## VCsCl6 [C2/m]
HSE06 results
formation energy per atom: -1.34 eV atom⁻¹

## Rh2AgAu3Zn6 [I4mm]
r2SCAN results
formation energy per atom: -0.30 eV atom⁻¹

## GaAlLi2SeTe3 [P1]
MACE-MPA-0+D3(BJ) (machine-learned potential) results
formation energy per atom: -0.72 eV atom⁻¹

## In2Te [Cmcm]
HSE06 results
remark: doubtful: it includes the strain energy of another functional's geometry
formation energy per atom: -0.22 eV atom⁻¹
measured: In2Te (phase not stated): formation enthalpy -19.1 kcal/mol (298 K)

## Y3AuZn2Al2Ga [Amm2]
MACE-MPA-0 (machine-learned potential) results
formation energy per atom: -0.60 eV atom⁻¹

## Ru7Ba2O18 [P-1]
PBEsol results
remark: doubtful
formation energy per atom: -1.41 eV atom⁻¹

## Cu3Ge [P63/mmc]
r2SCAN results
formation energy per atom: 0.02 eV atom⁻¹

## GaLa [Cmcm]
PBEsol results
formation energy per atom: -0.59 eV atom⁻¹

## Ge4Zn2O4BrCl3 [P1]
rev-vdW-DF2 results
formation energy per atom: -1.25 eV atom⁻¹

## Ga5InN3PAs2 [Cm]
PET-OMAD-S (machine-learned potential) results
formation energy per atom: -0.05 eV atom⁻¹

## Co3Fe2 [R-3m]
MACE-MPA-0 (machine-learned potential) results
remark: not the ground state
formation energy per atom: 0.07 eV atom⁻¹

## Cd4Mg2S5Te [Cm]
PBEsol results
formation energy per atom: -0.78 eV atom⁻¹

## InZnPO [Pmc21]
HSE06 results
remark: doubtful: it includes the strain energy of another functional's geometry
formation energy per atom: -0.77 eV atom⁻¹

## HgAg7Pd6 [C2]
BEEF-vdW results
formation energy per atom: -0.06 eV atom⁻¹

## Sc4Co [I4/m]
r2SCAN results
formation energy per atom: -0.10 eV atom⁻¹

## Ga2CrTi2 [P4/mbm]
AM05 results
remark: doubtful: it includes the strain energy of another functional's geometry
formation energy per atom: -0.24 eV atom⁻¹